Simulation summary

Crystal, Space group, Method, Density of states within about 0.2 eV of the Fermi level [states/eV per atom]
SrCuSb2, P4/nmm, DFT-PBEsol, 0.467